Simulation summary

[HSE06] GaN, Fe substituting for Ga next to Be substituting for Ga, lowest-energy structure taken separately for each charge (remark: not checked against measurements): hydrostatic strain-induced shift in formation energy for charge state q = +1 at ΔV/V = -1.5%, with EF at the valence band maximum = -107 meV, formation energy at -2% (001) biaxial strain relative to the unstrained crystal, charge state +1, Fermi level at the valence band maximum = -324 meV, strain-induced shift in formation energy for the lowest-energy defect orientation, uniaxial stress along [100], -1% strain, q = +1, EF = E_VBM = -42 meV
[r2SCAN] amorphous In-Ga-O with In:Ga = 1:1, H atom (of a hydroxyl; nearest O at 0.975 and 2.02 Å; its O has Ga at 2.10 Å (which has 5 O), In at 2.19 Å (6 O), In at 2.28 Å (6 O)) at interstitial H (charge +1; as a hydroxyl; nearest metals In at 2.5 Å, Ga at 2.7 Å, In at 2.7 Å, In at 2.8 Å and Ga at 2.9 Å) (remark: such values missed their lab check, which had only other elements; a learned potential made the glass): nuclear quadrupole coupling constant C_Q of ²H = 0.263 MHz, asymmetry parameter η of the electric field gradient tensor = 0.01